Within DFT-r2SCAN, BaPr2Te2F4 in I4/mmm (remark: 4f moments left out) is found to have a net magnetic moment μ of 0.00 μ_B/atom.
HfCu4Si2 in P42/mnm was studied in DFT-r2SCAN, where its net magnetic moment μ equals 0.00 μ_B/atom.